Computed values

When MoW₂ZrSe₃S₅ (space group No. 6) is calculated with DFT-LDA (remark: doubtful: it includes the strain energy of another functional's geometry), the ΔH_mix relative to ZrW₂MoS₈ (Pmm2) and ZrW₂MoSe₈ (Pmm2) is 5.429 meV atom⁻¹.